Calculated properties

Formula & Functional & VBO (GaSb relative to PbSe) [eV] & CBO (GaSb relative to PbSe) [eV] \\
\hline
F-43m GaSb(110) on Fm-3m PbSe(110), fit 3 & r²SCAN+rVV10 with HSE06 band edges & 0.487 & 0.791 \\